[r2SCAN] SbO(SO4) (P-1), (010)-oriented surface, top layer O, then S and O, from the bulk band edges: IP = 8.1 eV
[HSE06] In4Te3 (Pnnm), (100)-oriented surface, top layer In, then In and InTe3, from the bulk band edges: IP = 4.2 eV
[HSE06] SrMoAsO6 (P312), (10-10)-oriented surface, top layer As, then 2 O, from the bulk band edges: IP = 5.8 eV
[HSE06] BaRu2O6 (P-31m), (11-20) surface, ending in 2 O over O, from the bulk band edges: IP = 6.2 eV
[r2SCAN+rVV10] Ga2Se5 (C2/m), (20-1)-oriented surface, top layer Se, then Se and Ga, from the bulk band edges: IP = 5.5 eV
[r2SCAN+U] Ca2CoWO6 (P21/c), (001) surface, ending in 2 O over CoW, from the bulk band edges: IP = 6.1 eV
[HSE06] MgCdTe2 (Amm2), (001) surface, ending in half a plane of Mg over 2 Te, from the bulk band edges: IP = 5.0 eV
[r2SCAN+rVV10] K2PdBr4 (P4/mmm), (111)-oriented surface, top layer Br, then K2PdBr2, from the bulk band edges: IP = 6.2 eV
[HSE06] Cu2B2SeS3 (C2), (20-1) surface, ending in Cu over S, from the bulk band edges: IP = 5.3 eV
[HSE06] PdTe2O5 (C2/c), (11-2) surface, ending in O over O and O, from the bulk band edges: IP = 5.3 eV
[HSE06] 3R-AgRhO2, (01-12)-oriented surface, top layer O, then AgRh, from the bulk band edges: IP = 5.7 eV
[r2SCAN] LaNiBi (F-43m), (100)-oriented surface, top layer LaBi, then Ni, from the bulk band edges: IP = 3.3 eV
[HSE06] C12H16CaK2N12O16 (C2/m), (22-1)-oriented surface, top layer HO (out of HON), then H (out of C2H2ON), CN (out of CHN), HO2, half a layer of K2C2, HON, H (out of CHN), C2HON (out of C2H2ON), N (out of HON) and CHON, from the bulk band edges: IP = 7.4 eV
[r2SCAN] Ag2BeSiS4 (I-4), (110) surface, ending in half a plane of AgBe over S, from the bulk band edges: IP = 6.0 eV
[r2SCAN+U] triclinic NiV2O6, (11-1)-oriented surface, top layer 3 O, then Ni, from the bulk band edges: IP = 7.6 eV
[r2SCAN+U] Ba3MnSn2O9 (P-3m1), (0001) surface, ending in BaO3 over Mn, from the bulk band edges: IP = 5.1 eV